the aqueous cleavage of the Si-Si bond of Si(OH)3-SiH3 (a cluster model of silicon) by HF2⁻, 2 further explicit waters, etchant at 1 mol/L, associative path | r²SCAN-D4/SMD//B3LYP-D4 (remark: this method missed its lab check) | ΔG‡(25 °C, largest rise from reactants or any earlier minimum): 52.3 kJ mol⁻¹ | log10(k_Eyring/s⁻¹) per bond at 25 °C with 1 mol/L etchant: 3.6
aqueous cleavage of the In-O bond of In(OH)2(H2O)-OGa(OH)2(H2O) (a cluster model of an oxide of In, Ga, Zn or Sn, such as IGZO or ITO) by F⁻, 3 further explicit waters, etchant at 1 mol/L, a path on which the metal first binds the new group | LC-ωPBE-D3(BJ)/SMD//B3LYP-D4 (remark: this method missed its lab check; the metal has fewer neighbors than in many solids, so may react far more easily than its film; the metal may hold too few waters; ωB97M-V's barriers on metals are below measured ones; forms with a further bridge, which can be much lower, were left out) | ΔG‡(25 °C, largest rise from reactants or any earlier minimum): 30.3 kJ mol⁻¹ | log10(k_Eyring/s⁻¹) per bond at 25 °C with 1 mol/L etchant: 7.5
NH3-assisted hydrolysis of the Si–O bond in Si(CH3)3-OSiH3 (a low-k organosilicate cluster model) in aqueous solution, 3 further explicit waters, etchant at 1 mol/L, direct path with no adduct | r²SCAN-D4/SMD//B3LYP-D4 (remark: this method missed its lab check) | ΔG‡(25 °C, largest rise from reactants or any earlier minimum): 88.1 kJ mol⁻¹ | log10(k_Eyring/s⁻¹) per bond at 25 °C with 1 mol/L etchant: -2.6
HF2⁻-induced splitting of Si(GeH3)3-GeH3 (SiGe model cluster) at its Si–Ge bond under aqueous conditions, 3 further explicit waters, etchant at 1 mol/L, associative path | ωB97M-V/C-PCM//B3LYP-D4 (remark: this method missed its lab check; ωB97M-V's barriers for Ge and SiGe are far above those from measured etch rates) | ΔG‡(25 °C, largest rise from reactants or any earlier minimum): 100.1 kJ mol⁻¹ | log10(k_Eyring/s⁻¹) per bond at 25 °C with 1 mol/L etchant: -4.7
reaction of HF(aq) with the low-k SiOCH model cluster Si(OH)3-CH3 that cleaves the Si–C bond, 3 further explicit waters, etchant at 1 mol/L, associative path | DLPNO-CCSD(T)/CBS//B3LYP-D4 plus ωB97M-V/SMD solvation (remark: this method missed its lab check) | ΔG‡(25 °C, largest rise from reactants or any earlier minimum): 170.2 kJ mol⁻¹ | log10(k_Eyring/s⁻¹) per bond at 25 °C with 1 mol/L etchant: -17.0
aqueous-phase Si–N bond breaking by HF in silicon nitride modeled by the Si(NH2)(OH)2-NH2 cluster, 3 further explicit waters, etchant at 1 mol/L, an alternative to the lowest path found, associative path | r²SCAN-D4/SMD//B3LYP-D4 (remark: this method missed its lab check; ωB97M-V's Si-N barriers are far below those from measured etch rates) | ΔG‡(25 °C, largest rise from reactants or any earlier minimum): 33.3 kJ mol⁻¹
oxidation of the Ge–H bond in the Ge cluster model GeH(GeH3)2-H by H2O2 in aqueous solution, 1 further explicit water, etchant at 1 mol/L, one-step oxidation | LC-ωPBE-D3(BJ)/SMD//B3LYP-D4 (remark: this method missed its lab check; B3LYP-D4 and ωB97M-V disagree, so the saddle may be misplaced; ωB97M-V's barriers for Ge and SiGe are far above those from measured etch rates) | ΔG‡(25 °C, largest rise from reactants or any earlier minimum): 187.6 kJ mol⁻¹ | log10(k_Eyring/s⁻¹) per bond at 25 °C with 1 mol/L etchant: -20.1
reaction in which H2O2 in water oxidizes the silicon–germanium bond of the SiGe model cluster Si(GeH3)3-GeH3, 3 further explicit waters, etchant at 1 mol/L, multistep oxidation | ωB97M-V/SMD//B3LYP-D4 (remark: this method missed its lab check; ωB97M-V's barriers for Ge and SiGe are far above those from measured etch rates) | ΔG‡(25 °C, largest rise from reactants or any earlier minimum): 135.3 kJ mol⁻¹ | log10(k_Eyring/s⁻¹) per bond at 25 °C with 1 mol/L etchant: -10.9 | log10 of the bimolecular Eyring rate constant per bond (L mol⁻¹ s⁻¹, 25 °C, dilute limit): -10.9
B-O bond-breaking reaction in wet etching of borosilicate glass (modeled as a BF2-OSi(OH)3 cluster) by aqueous H3PO4, 3 further explicit waters, etchant at 1 mol/L, associative path | ωB97M-V/SMD//B3LYP-D4 (remark: this method missed its lab check; rough, as its top isn't a saddle) | ΔG‡(25 °C, largest rise from reactants or any earlier minimum): 74.9 kJ mol⁻¹ | log10(k_Eyring/s⁻¹) per bond at 25 °C with 1 mol/L etchant: -0.3 | log10 of the bimolecular Eyring rate constant per bond (L mol⁻¹ s⁻¹, 25 °C, dilute limit): 5.4
cleavage of the Si-N bond in Si(NHSiH3)2F-NHSiH3 (a Si3N4 model cluster) by aqueous F⁻, 3 further explicit waters, etchant at 1 mol/L, associative path | ωB97M-V/SMD//B3LYP-D4 (remark: this method missed its lab check; ωB97M-V's Si-N barriers are far below those from measured etch rates) | ΔG‡(25 °C, largest rise from reactants or any earlier minimum): 76.5 kJ mol⁻¹ | log10(k_Eyring/s⁻¹) per bond at 25 °C with 1 mol/L etchant: -0.6 | log10 of the bimolecular Eyring rate constant per bond (L mol⁻¹ s⁻¹, 25 °C, dilute limit): -0.6
the aqueous oxidation of the Si-Si bond of Si(GeH3)(SiH3)(OH)-SiH3 (a cluster model of SiGe) by HO2⁻, 3 further explicit waters, etchant at 1 mol/L, multistep oxidation | ωB97M-V/SMD//B3LYP-D4 (remark: this method missed its lab check) | ΔG‡(25 °C, largest rise from reactants or any earlier minimum): 32.9 kJ mol⁻¹ | log10(k_Eyring/s⁻¹) per bond at 25 °C with 1 mol/L etchant: 7.0 | log10 of the bimolecular Eyring rate constant per bond (L mol⁻¹ s⁻¹, 25 °C, dilute limit): 9.8
Ga–Sb bond cleavage in Ga(OH)2(H2O)-SbH2 (a cluster model of GaSb) by HCl in aqueous solution, 3 further explicit waters, etchant at 1 mol/L, its parts already together, a path on which the metal first binds the new group | r²SCAN-D4/SMD//B3LYP-D4 (remark: this method missed its lab check; the metal has fewer neighbors than in many solids, so may react far more easily than its film; the metal may hold too few waters; ωB97M-V's barriers on metals are below measured ones) | ΔG‡(25 °C, largest rise from reactants or any earlier minimum): 90.9 kJ mol⁻¹ | log10(k_Eyring/s⁻¹) per bond at 25 °C with 1 mol/L pre-associated etchant: -3.1
the aqueous cleavage of the Si-N bond of Si(OSiH3)2(OH)-NHSiH3 (a cluster model of silicon oxynitride) by acid hydrolysis with H3O⁺, 3 further explicit waters, etchant at 1 mol/L, associative path | PBE0-D3(BJ)/SMD//B3LYP-D4 (remark: this method missed its lab check; ωB97M-V's Si-N barriers are far below those from measured etch rates) | ΔG‡(25 °C, largest rise from reactants or any earlier minimum): 53.6 kJ mol⁻¹ | log10(k_Eyring/s⁻¹) per bond at 25 °C with 1 mol/L etchant: 3.4
aqueous oxidation of the Si-H bond of Si(OSiH3)(SiH3)2-H (a cluster model of silicon's native oxide) by peracetic acid, 3 further explicit waters, etchant at 1 mol/L, an alternative to the lowest path found, one-step oxidation | r²SCAN-D4/SMD//B3LYP-D4 (remark: this method missed its lab check) | ΔG‡(25 °C, largest rise from reactants or any earlier minimum): 73.0 kJ mol⁻¹
attack by H3PO4(aq) on the SiON model cluster Si(NHSiH3)2(OH)-OSiH3 with rupture of the Si–O bond, 3 further explicit waters, etchant at 1 mol/L, associative path | LC-ωPBE-D3(BJ)/SMD//B3LYP-D4 (remark: this method missed its lab check) | ΔG‡(25 °C, largest rise from reactants or any earlier minimum): 59.8 kJ mol⁻¹ | log10(k_Eyring/s⁻¹) per bond at 25 °C with 1 mol/L etchant: 2.3
the aqueous cleavage of the Si-O bond of Si(CH3)2-O in the ring Si(CH3)2O(SiH2O)2 (a cluster model of a low-k organosilicate) by acid hydrolysis with H3O⁺, 3 further explicit waters, etchant at 1 mol/L, direct path with no adduct | r²SCAN-D4/SMD//B3LYP-D4 (remark: this method missed its lab check; probably too high, as the hydronium must stay beside the bond) | ΔG‡(25 °C, largest rise from reactants or any earlier minimum): 99.3 kJ mol⁻¹ | log10(k_Eyring/s⁻¹) per bond at 25 °C with 1 mol/L etchant: -4.6
hydrolytic cleavage of the gallium–oxygen bond of the Ga2O3 model compound Ga(OH)2(H2O)-OGa(OH)2(H2O) facilitated by aqueous NH3, 3 further explicit waters, etchant at 1 mol/L, hydrolysis | ωB97M-V/SMD//B3LYP-D4 (remark: this method missed its lab check; the metal has fewer neighbors than in many solids, so may react far more easily than its film; the metal may hold too few waters; ωB97M-V's barriers on metals are below measured ones; forms with a further bridge, which can be much lower, were left out) | ΔG‡(25 °C, largest rise from reactants or any earlier minimum): 31.9 kJ mol⁻¹ | log10(k_Eyring/s⁻¹) per bond at 25 °C with 1 mol/L etchant: 7.2
aqueous cleavage of the B-O bond of B(OH)2-OSi(OH)3 (a cluster model of borosilicate glass) by acetic acid, 3 further explicit waters, etchant at 1 mol/L, associative path | LC-ωPBE-D3(BJ)/SMD//B3LYP-D4 (remark: this method missed its lab check) | ΔG‡(25 °C, largest rise from reactants or any earlier minimum): 65.0 kJ mol⁻¹ | log10(k_Eyring/s⁻¹) per bond at 25 °C with 1 mol/L etchant: 1.4
aqueous-phase reaction of HF2⁻ with GeH(GeH3)F-GeH3 (Ge cluster model) that breaks the Ge-Ge bond, 3 further explicit waters, etchant at 1 mol/L, an alternative to the lowest path found, direct path with no adduct | r²SCAN-D4/SMD//B3LYP-D4 (remark: this method missed its lab check; rough, as a constrained structure stands in for a saddle; ωB97M-V's barriers for Ge and SiGe are far above those from measured etch rates) | ΔG‡(25 °C, largest rise from reactants or any earlier minimum): 139.5 kJ mol⁻¹
oxidative reaction of the HO2⁻ ion with the Ge–Ge linkage of GeH(GeH3)(OH)–GeH3 (a molecular model of germanium) in aqueous medium, 3 further explicit waters, etchant at 1 mol/L, one-step oxidation | PBE0-D3(BJ)/SMD//B3LYP-D4 (remark: this method missed its lab check; ωB97M-V's barriers for Ge and SiGe are far above those from measured etch rates) | ΔG‡(25 °C, largest rise from reactants or any earlier minimum): 72.9 kJ mol⁻¹ | log10(k_Eyring/s⁻¹) per bond at 25 °C with 1 mol/L etchant: 0.0
aqueous cleavage of the Hf-N bond of Hf(NH2)3-NHHf(NH2)3 (a cluster model of a nitrogen-rich nitride of Hf) by H3PO4, 3 further explicit waters, etchant at 1 mol/L, a path on which the metal first binds the new group | PBE0-D3(BJ)/SMD//B3LYP-D4 (remark: this method missed its lab check; another path, with a much lower barrier, may be taken instead; the metal has fewer neighbors than in many solids, so may react far more easily than its film; the metal may hold too few waters; ωB97M-V's barriers on metals are below measured ones; forms with a further bridge, which can be much lower, were left out) | ΔG‡(25 °C, largest rise from reactants or any earlier minimum): 73.5 kJ mol⁻¹ | log10(k_Eyring/s⁻¹) per bond at 25 °C with 1 mol/L etchant: -0.1
reaction in which H2O2 in water oxidizes the germanium–silicon bond of the SiGe model cluster GeH(SiH3)F-SiH3, 3 further explicit waters, etchant at 1 mol/L, multistep oxidation | ωB97M-V/SMD//B3LYP-D4 (remark: this method missed its lab check; ωB97M-V's barriers for Ge and SiGe are far above those from measured etch rates) | ΔG‡(25 °C, largest rise from reactants or any earlier minimum): 99.5 kJ mol⁻¹ | log10(k_Eyring/s⁻¹) per bond at 25 °C with 1 mol/L etchant: -4.6 | log10 of the bimolecular Eyring rate constant per bond (L mol⁻¹ s⁻¹, 25 °C, dilute limit): -4.6
HF2⁻-induced splitting of GeH3-SiH3 (SiGe model cluster) at its Ge–Si bond under aqueous conditions, 3 further explicit waters, etchant at 1 mol/L, direct path with no adduct | DLPNO-CCSD(T)/CBS//B3LYP-D4 plus ωB97M-V/SMD solvation (remark: this method missed its lab check; ωB97M-V's barriers for Ge and SiGe are far above those from measured etch rates) | ΔG‡(25 °C, largest rise from reactants or any earlier minimum): 175.9 kJ mol⁻¹ | log10(k_Eyring/s⁻¹) per bond at 25 °C with 1 mol/L etchant: -18.0
the aqueous cleavage of the Si-O bond of Si(CH(CH3)2)(OH)2-OSiH3 (a cluster model of a low-k film or a silane's monolayer) by HF with H3O⁺, 3 further explicit waters, etchant at 1 mol/L, its parts already together, associative path | PBE0-D3(BJ)/SMD//B3LYP-D4 (remark: this method missed its lab check) | ΔG‡(25 °C, largest rise from reactants or any earlier minimum): 71.9 kJ mol⁻¹ | log10(k_Eyring/s⁻¹) per bond at 25 °C with 1 mol/L pre-associated etchant: 0.2